Simulation summary

When the band of the rock of SiH3 bonded to Ge (2 modes per cell) at the reacting site after the step SiH4(g) → SiH3* + H* (at the two atoms of one dimer (bare Si and bare Ge)) on Si(001)-2×1 with all other surface sites capped by H (slab model with a cell area of 2.4 nm²) is calculated with rev-vdW-DF2 (remark: the product may have lower forms), the harmonic vibrational frequency (intensity-weighted average) is 489 cm-1.
We ran RPBE at r²SCAN's lattice on the vacancy–H complex (Va_Zn–H_i) in indium gallium zinc oxide (InGaZnO4) (P2/m) (Ga and Zn ordered in rows, charge -1, Cs symmetry, local vibrational mode: the highest of 3, mainly a stretch of O-H) and found that its ν_harm is 3438 cm-1.